Relaxed structures from a DFT study of Ga on In's site at the In core of the 30° Shockley partial in InP (F-43m)

They can include metastable forms and reference structures, such as a clean host or a free molecule. Learned potentials proposed many of the starting structures, and made any amorphous part.

The defect in the dipole's cell (GaIn287P288, charge +1, net moment 1 μB), relaxed in r2SCAN:
576
Lattice="22.3452 -20.4671 0.9988 21.172 20.4671 -0.9253 0 0 16.707" pbc="T T T"
P 13.006 9.789 -0.406
In 27.547 7.223 -0.256
P 27.515 9.776 -0.255
In 15.434 10.63 -0.276
In 29.916 10.625 -0.332
P 15.466 13.194 -0.253
P 17.895 6.389 -0.227
P 25.145 6.374 -0.193
In 20.314 7.228 -0.191
P 20.284 9.783 -0.208
In 22.698 10.629 -0.204
P 22.699 13.185 -0.165
In 17.891 14.041 -0.176
In 25.105 14.035 -0.199
P 22.827 2.97 -0.101
In 25.234 3.821 -0.123
P 17.963 16.601 -0.084
P 25.13 16.59 -0.116
In 20.389 17.469 -0.06
In 15.86 0.442 0.036
In 22.947 0.417 0.03
P 13.523 -0.481 0.141
In 27.999 -2.986 0.238
In 13.549 -3.037 0.294
P 30.527 -7.229 0.394
P 32.966 -3.742 0.373
In 11.177 -6.571 0.485
In 32.946 -6.33 0.486
P 11.227 -4.055 0.495
P 8.741 -7.298 0.624
In 6.348 -3.01 0.738
In 35.403 -2.946 0.838
P 6.392 -0.446 0.872
In 4.059 0.468 0.992
P 42.957 -0.439 1.097
In 40.567 0.43 1.16
P 4.405 3.002 1.244
P 35.631 -0.392 1.262
In 6.858 3.831 1.304
P 6.921 6.388 1.421
In 35.918 3.918 1.535
P 9.976 -0.64 1.632
P 35.97 6.456 1.556
In 9.359 7.203 1.618
P 11.893 2.92 1.718
In 31.154 7.256 1.723
P 31.139 9.804 1.743
In 11.795 10.667 1.665
P 33.474 3.219 1.844
In 14.304 3.825 1.845
P 14.244 6.383 1.764
P 28.759 6.396 1.829
P 16.653 9.788 1.823
In 26.31 10.628 1.839
In 28.851 3.846 1.902
P 21.525 6.377 1.905
In 16.669 7.229 1.852
In 23.935 7.225 1.894
P 23.903 9.78 1.882
In 19.074 10.632 1.879
P 19.092 13.192 1.916
P 26.305 13.183 1.874
In 21.507 14.044 1.933
P 31.308 -0.443 2.05
P 19.188 2.977 1.955
P 26.456 2.976 1.973
In 21.6 3.823 1.971
P 21.566 16.602 2.025
In 23.978 17.468 1.998
P 24.187 -0.437 2.117
In 12.245 0.409 2.143
In 19.349 0.427 2.136
In 26.584 0.424 2.083
In 21.939 -16.615 2.245
P 16.949 -0.427 2.186
In 33.529 0.715 2.162
P 19.529 -17.479 2.29
P 22.006 -14.058 2.333
In 24.423 -13.208 2.34
In 21.998 -6.389 2.341
P 21.934 -3.833 2.266
In 17.103 -2.981 2.3
In 24.347 -2.989 2.275
In 17.207 -13.182 2.394
P 17.202 -10.633 2.425
P 24.446 -10.648 2.372
In 19.612 -9.788 2.375
In 26.867 -9.805 2.418
P 19.586 -7.234 2.358
P 26.86 -7.243 2.388
In 14.752 -6.406 2.448
P 14.709 -3.849 2.409
P 29.241 -3.83 2.363
In 31.664 -2.972 2.415
In 29.281 -6.395 2.463
In 9.963 -3.105 2.477
P 31.727 -10.687 2.563
In 12.374 -9.823 2.567
P 12.357 -7.274 2.61
P 34.163 -7.221 2.601
In 7.535 -6.441 2.716
In 36.596 -6.401 2.822
P 7.56 -3.889 2.776
In 7.824 0.428 2.803
P 36.653 -3.834 2.909
In 39.105 -3.012 3.009
P 2.971 -0.439 3.099
P 39.358 -0.458 3.229
In 0.584 0.437 3.158
In 36.991 0.417 3.319
P 8.134 2.928 3.377
P 37.111 2.982 3.564
In 10.593 3.723 3.745
P 10.584 6.308 3.728
In 34.746 7.238 3.663
Ga 32.345 4.003 3.815
P 32.339 6.365 3.795
In 13.001 7.211 3.835
P 13.006 9.786 3.773
In 29.927 10.652 3.831
In 27.55 7.243 3.919
P 27.523 9.796 3.919
In 15.43 10.637 3.9
P 15.454 13.204 3.924
P 15.528 2.97 3.971
P 30.155 3.051 3.962
In 17.956 3.818 4.028
In 25.221 3.827 4.042
P 17.888 6.376 3.952
P 25.15 6.381 3.981
In 20.307 7.223 3.988
P 20.286 9.781 3.969
In 22.7 10.633 3.975
P 22.715 13.193 4.011
In 17.881 14.041 4.006
In 25.125 14.051 3.977
In 30.129 0.469 4.134
P 22.822 2.971 4.067
P 17.942 16.601 4.105
P 25.19 16.613 4.059
In 20.365 17.463 4.121
P 20.586 -0.438 4.21
P 27.762 -0.425 4.207
In 15.662 0.425 4.237
In 22.978 0.42 4.193
P 23.127 -17.473 4.333
In 25.55 -16.612 4.339
In 20.72 -2.99 4.348
In 18.338 -16.612 4.389
P 25.627 -14.056 4.433
In 20.803 -13.2 4.427
P 23.214 -7.235 4.437
In 18.373 -6.399 4.449
P 18.318 -3.844 4.381
P 25.579 -3.832 4.382
In 27.998 -2.978 4.426
P 13.223 -0.436 4.369
P 18.392 -14.054 4.47
In 28.053 -13.211 4.501
P 20.816 -10.642 4.461
P 28.089 -10.648 4.518
In 15.988 -9.813 4.525
In 23.231 -9.794 4.457
P 15.97 -7.259 4.518
In 25.634 -6.392 4.464
In 13.476 -2.987 4.476
P 13.586 -10.683 4.621
In 30.517 -9.803 4.631
P 30.529 -7.227 4.571
P 32.982 -3.748 4.557
In 11.115 -6.361 4.671
In 32.951 -6.337 4.665
P 11.059 -3.77 4.688
P 8.735 -7.263 4.796
In 6.435 -3.002 4.906
In 35.437 -2.983 5.003
P 6.736 -0.442 4.997
In 4.291 0.426 5.135
P 42.873 -0.443 5.285
In 33.54 0.706 5.297
P 35.773 -0.446 5.412
In 40.488 0.435 5.361
P 4.443 2.981 5.411
In 6.883 3.814 5.463
In 35.935 3.917 5.647
P 6.932 6.377 5.584
P 33.491 3.202 5.727
P 35.974 6.455 5.738
In 9.364 7.203 5.786
In 11.795 10.667 5.842
P 11.842 2.886 5.926
P 14.23 6.36 5.946
In 31.148 7.265 5.882
P 31.136 9.81 5.9
In 14.275 3.794 6.034
In 28.837 3.851 6.023
P 28.754 6.401 6.003
In 16.657 7.217 6.027
P 16.648 9.78 5.995
In 26.309 10.622 6.017
P 19.195 2.976 6.129
P 26.444 2.976 6.125
In 21.606 3.822 6.147
P 21.527 6.376 6.08
In 23.937 7.223 6.069
P 23.902 9.777 6.06
In 19.071 10.626 6.054
P 19.093 13.186 6.088
P 26.299 13.175 6.058
In 21.509 14.043 6.104
P 31.44 -0.393 6.202
P 21.572 16.603 6.189
In 23.983 17.477 6.155
P 16.971 -0.437 6.283
P 24.157 -0.442 6.305
In 19.365 0.426 6.271
In 26.543 0.425 6.281
In 21.923 -16.612 6.427
P 19.509 -17.477 6.472
P 21.999 -14.055 6.511
In 24.415 -13.198 6.518
P 24.446 -10.64 6.548
P 19.582 -7.234 6.542
In 21.995 -6.392 6.521
P 14.711 -3.859 6.534
P 21.929 -3.836 6.45
P 29.259 -3.814 6.539
In 17.102 -2.989 6.455
In 24.341 -2.992 6.455
In 17.209 -13.181 6.571
P 17.201 -10.631 6.61
In 19.611 -9.789 6.555
In 26.868 -9.798 6.597
P 26.866 -7.235 6.564
In 14.758 -6.414 6.604
In 29.289 -6.382 6.641
In 31.683 -2.935 6.588
In 12.104 0.401 6.565
P 31.728 -10.688 6.737
In 12.374 -9.828 6.7
P 12.36 -7.281 6.696
P 34.161 -7.223 6.781
In 7.529 -6.456 6.905
In 9.927 -3.104 6.917
In 36.592 -6.397 7.009
P 7.529 -3.909 6.997
P 36.638 -3.83 7.111
In 39.083 -2.994 7.196
P 2.999 -0.428 7.187
In 7.681 0.444 7.23
In 0.603 0.437 7.273
P 39.271 -0.435 7.434
In 36.883 0.468 7.576
P 8.089 2.964 7.58
P 9.932 -0.631 7.742
P 37.059 3.018 7.737
In 34.763 7.29 7.843
In 10.561 3.742 7.942
In 32.353 3.913 7.932
P 10.575 6.322 7.908
P 13.006 9.788 7.95
P 32.356 6.46 7.959
In 12.997 7.214 8.012
In 29.916 10.624 8.003
P 15.559 2.976 8.144
P 29.997 3.005 8.131
P 17.895 6.389 8.127
In 27.547 7.223 8.104
P 20.284 9.783 8.146
P 27.515 9.775 8.097
In 15.433 10.634 8.075
P 15.462 13.199 8.097
P 22.825 2.969 8.244
In 17.972 3.837 8.2
In 25.232 3.82 8.216
P 25.145 6.374 8.159
In 20.314 7.228 8.164
In 22.698 10.628 8.152
P 22.698 13.185 8.19
In 17.889 14.044 8.177
In 25.105 14.035 8.155
P 25.129 16.59 8.238
In 30.162 0.464 8.252
P 17.959 16.604 8.267
In 20.384 17.471 8.292
P 20.541 -0.43 8.396
P 27.78 -0.438 8.354
In 15.862 0.442 8.389
In 22.945 0.416 8.382
P 23.133 -17.475 8.499
In 25.558 -16.616 8.498
In 20.705 -2.983 8.525
P 13.524 -0.481 8.494
In 18.306 -16.614 8.567
P 18.386 -14.057 8.649
P 25.63 -14.059 8.598
In 20.797 -13.204 8.607
P 20.816 -10.647 8.638
In 23.23 -9.799 8.636
P 23.214 -7.241 8.613
In 18.365 -6.387 8.628
In 25.632 -6.398 8.641
P 18.297 -3.83 8.56
P 25.576 -3.84 8.557
In 13.55 -3.037 8.647
In 27.993 -2.984 8.599
In 28.059 -13.225 8.667
P 28.09 -10.659 8.691
In 15.986 -9.79 8.704
P 15.956 -7.235 8.699
P 30.527 -7.232 8.748
P 32.975 -3.749 8.734
P 13.575 -10.624 8.799
In 30.516 -9.808 8.806
In 11.178 -6.571 8.836
In 32.946 -6.333 8.842
P 11.228 -4.055 8.847
P 8.742 -7.299 8.969
In 6.347 -3.01 9.092
In 35.414 -2.931 9.198
P 6.391 -0.446 9.226
In 4.057 0.467 9.345
P 42.939 -0.436 9.442
In 40.542 0.428 9.503
P 35.606 -0.394 9.614
P 4.403 3.002 9.599
In 6.857 3.831 9.659
P 6.92 6.387 9.775
In 35.917 3.896 9.869
P 35.969 6.443 9.91
P 9.976 -0.64 9.986
P 33.514 3.127 10.025
In 9.358 7.202 9.971
In 11.793 10.667 10.02
P 11.894 2.92 10.072
P 14.245 6.383 10.118
In 31.147 7.284 10.06
P 31.135 9.828 10.084
In 14.305 3.825 10.199
P 28.764 6.387 10.184
In 16.669 7.23 10.205
In 23.938 7.222 10.25
P 16.652 9.79 10.175
P 23.906 9.778 10.236
In 19.073 10.634 10.233
In 26.314 10.626 10.194
P 26.307 13.181 10.228
P 19.192 2.977 10.308
P 26.432 2.968 10.316
In 21.606 3.822 10.324
In 28.825 3.831 10.251
P 21.527 6.376 10.259
P 19.09 13.193 10.269
In 21.505 14.045 10.286
P 31.268 -0.458 10.353
In 26.574 0.415 10.438
P 21.562 16.604 10.377
In 23.975 17.469 10.351
P 16.952 -0.425 10.54
P 24.178 -0.443 10.47
In 12.245 0.409 10.497
In 19.353 0.428 10.491
P 19.507 -17.48 10.637
In 21.922 -16.619 10.596
P 21.929 -3.837 10.618
In 24.341 -2.994 10.628
P 22 -14.062 10.685
In 17.201 -13.187 10.749
In 24.418 -13.213 10.693
P 24.442 -10.654 10.725
In 19.611 -9.791 10.728
P 26.854 -7.251 10.74
P 19.584 -7.236 10.711
In 21.995 -6.392 10.694
P 29.23 -3.844 10.716
In 17.105 -2.978 10.653
In 33.508 0.667 10.681
P 17.202 -10.635 10.779
In 26.863 -9.811 10.771
In 14.754 -6.402 10.801
In 29.275 -6.403 10.817
P 14.711 -3.846 10.762
In 9.964 -3.106 10.83
In 31.647 -2.961 10.756
P 31.726 -10.688 10.916
In 12.376 -9.816 10.92
P 12.358 -7.268 10.962
P 34.162 -7.222 10.956
In 7.537 -6.446 11.067
P 7.561 -3.893 11.128
In 36.596 -6.402 11.177
In 7.823 0.426 11.157
P 36.656 -3.84 11.266
In 39.103 -3.009 11.364
P 2.963 -0.438 11.45
In 0.573 0.436 11.505
P 39.361 -0.458 11.581
In 36.976 0.38 11.684
P 8.134 2.927 11.731
P 37.088 2.962 11.919
In 34.775 7.275 12.016
In 10.593 3.723 12.099
P 10.584 6.307 12.082
P 13.005 9.786 12.127
In 32.379 3.982 12.166
P 32.35 6.508 12.151
In 13 7.211 12.188
In 29.928 10.653 12.187
P 15.532 2.971 12.325
P 30.039 2.964 12.323
P 17.889 6.376 12.305
P 25.155 6.378 12.336
In 20.309 7.223 12.341
In 27.558 7.237 12.275
P 20.287 9.781 12.322
P 27.527 9.791 12.273
In 15.43 10.637 12.254
In 22.702 10.633 12.328
P 15.453 13.202 12.279
In 25.125 14.051 12.33
P 22.823 2.97 12.423
In 17.96 3.819 12.382
In 25.224 3.822 12.399
P 22.715 13.193 12.363
In 17.88 14.041 12.36
P 25.189 16.613 12.411
In 30.121 0.387 12.48
P 17.94 16.601 12.46
In 20.363 17.465 12.475
P 27.736 -0.456 12.562
P 20.59 -0.435 12.567
In 15.664 0.426 12.591
In 22.985 0.419 12.553
P 23.116 -17.473 12.684
In 18.31 -16.624 12.743
In 25.542 -16.614 12.691
P 18.321 -3.838 12.735
P 25.563 -3.849 12.735
In 20.722 -2.987 12.703
P 13.224 -0.435 12.723
P 18.387 -14.063 12.823
P 25.624 -14.058 12.786
In 20.796 -13.207 12.78
P 20.812 -10.648 12.815
In 23.227 -9.801 12.81
P 23.207 -7.244 12.79
In 18.38 -6.392 12.803
In 25.626 -6.406 12.818
In 13.477 -2.986 12.829
In 27.98 -3 12.778
In 28.05 -13.213 12.854
P 28.088 -10.65 12.871
In 16.004 -9.794 12.878
P 15.977 -7.244 12.872
P 30.531 -7.228 12.923
P 32.987 -3.735 12.901
P 13.604 -10.652 12.975
In 30.516 -9.803 12.984
In 11.115 -6.359 13.024
In 32.949 -6.322 13.015
P 11.059 -3.768 13.042
P 8.736 -7.262 13.15
In 6.436 -3.006 13.259
P 6.733 -0.444 13.349
In 35.452 -2.975 13.365
In 4.287 0.425 13.486
In 33.59 0.661 13.494
P 42.875 -0.442 13.64
In 40.489 0.432 13.714
P 35.833 -0.471 13.818
P 4.44 2.98 13.761
In 6.881 3.814 13.815
P 6.931 6.377 13.937
In 35.948 3.904 14.026
P 35.98 6.449 14.09
In 9.363 7.203 14.14
P 33.564 3.104 14.244
In 11.793 10.671 14.194
P 11.842 2.886 14.279
P 14.23 6.359 14.299
In 31.144 7.291 14.258
P 16.649 9.779 14.349
P 31.133 9.833 14.269
In 14.275 3.794 14.387
In 28.822 3.833 14.39
P 21.529 6.376 14.434
P 28.761 6.389 14.359
In 16.658 7.217 14.38
In 23.939 7.221 14.422
P 23.904 9.776 14.413
In 19.071 10.626 14.407
In 26.311 10.621 14.369
P 19.094 13.186 14.441
P 26.3 13.175 14.411
P 19.198 2.977 14.484
P 26.43 2.969 14.494
In 21.611 3.822 14.504
In 21.509 14.043 14.457
P 21.572 16.603 14.542
In 23.983 17.477 14.508
P 16.973 -0.435 14.637
P 31.479 -0.384 14.556
In 19.367 0.427 14.626
In 26.558 0.416 14.643
P 24.166 -0.444 14.668
P 19.497 -17.477 14.827
In 21.913 -16.614 14.78
P 21.928 -3.837 14.806
In 17.104 -2.987 14.81
In 24.34 -2.995 14.81
P 21.997 -14.057 14.864
In 17.21 -13.182 14.924
In 24.413 -13.201 14.872
P 24.444 -10.643 14.902
In 19.614 -9.789 14.909
P 19.583 -7.234 14.897
P 26.865 -7.239 14.917
In 21.995 -6.392 14.876
P 14.712 -3.855 14.888
P 29.258 -3.821 14.887
In 31.675 -2.914 14.923
In 12.104 0.401 14.918
P 17.205 -10.631 14.963
In 26.867 -9.801 14.951
In 14.759 -6.409 14.958
In 29.288 -6.386 14.991
P 31.727 -10.688 15.09
In 12.376 -9.821 15.054
P 12.361 -7.275 15.051
P 34.159 -7.219 15.132
In 7.531 -6.46 15.262
In 9.927 -3.105 15.271
In 36.593 -6.404 15.367
P 7.529 -3.912 15.352
P 36.644 -3.841 15.473
P 3 -0.428 15.541
In 39.085 -2.993 15.554
In 0.606 0.437 15.627
In 7.68 0.444 15.582
P 39.307 -0.439 15.808
In 36.927 0.472 15.921
P 8.089 2.963 15.932
P 9.932 -0.631 16.095
P 37.074 3.02 16.125
In 34.765 7.292 16.187
In 10.56 3.743 16.295
In 32.371 3.907 16.348
P 10.574 6.322 16.261
P 32.362 6.455 16.324
In 12.996 7.215 16.364
P 15.558 2.975 16.497
P 30.011 3.002 16.497
In 30.202 0.461 16.592
In 17.971 3.837 16.553
P 27.814 -0.436 16.722
P 23.135 -17.474 16.849
In 25.559 -16.615 16.849
P 20.543 -0.43 16.751
In 18.318 -16.611 16.937
P 18.298 -3.83 16.914
P 25.581 -3.837 16.911
In 20.706 -2.982 16.88
P 18.391 -14.054 17.004
P 25.63 -14.058 16.951
In 20.801 -13.202 16.961
In 28.06 -13.224 17.021
P 28.09 -10.657 17.046
P 20.818 -10.644 16.993
In 23.232 -9.796 16.99
P 23.217 -7.239 16.967
In 18.366 -6.386 16.982
In 25.635 -6.395 16.993
In 15.988 -9.789 17.055
P 15.957 -7.234 17.053
P 13.577 -10.623 17.152
In 30.516 -9.806 17.16
